Simulation summary

Q: What does PBEsol+SOC give for MgMo2Se4 in Fd-3m, no. 227 (remark: not the ground state)?
A: The DOS within ~0.4 eV of EF is 0.416 states/eV per atom, the largest local magnetic moment (spin contribution) is 2.354 μB and the max. abs. orbital moment on a single atom is 0.035 μB.

Task: estimate the MACE-MPA-0 (machine-learned potential) result for VMnIrNi in Pmmm, no. 47 (uniaxial strain ∥ [100]: +2%, transverse dimensions constant).
Answer: strain energy 4.873 meV atom⁻¹ and uniaxial stress σ (positive in tension) 6.107 GPa